First-principles data

With harmonic transition-state theory on rev-vdW-DF2, we obtain for the reaction Ru(CH3)Cp(CO)2* → Ru(CH3)(CO)2* + (Cp)* on Ru(0001) precovered with 10.1 H per nm² (1.59 nm² cell) (remark: this method missed its lab check on clean surfaces' barriers; the search may have missed a lower arrangement of the layer; DFT didn't follow the whole path; may be too fast, as any rise to the separated fragments isn't counted) a log10 of the forward rate coefficient in s⁻¹ at 200 °C of 7.1, a log10 of the forward rate coefficient in s⁻¹ at 300 °C of 8.4, a log10 of the forward rate coefficient in s⁻¹ at 400 °C of 9.3 and a log10(reaction probability per collision from the gas) at 300 °C, site blocking by the layer ignored of 0.0.
With harmonic transition-state theory on rev-vdW-DF2, we obtain for the surface dissociation step CHCCCH(ad) → 2 CHC(ad) on rhodium(100) (remark: this method missed its lab check on barriers) a log10 of the forward rate coefficient in s⁻¹ at 200 °C of 0.4, a log10 of the forward rate coefficient in s⁻¹ at 300 °C of 2.7, a log10 of the forward rate coefficient in s⁻¹ at 400 °C of 4.3, a lg(k_rev/s⁻¹) at 300 °C, site-normalised, unit coverages of -0.6 and a log10 of the reactive sticking probability at 300 °C of 0.0.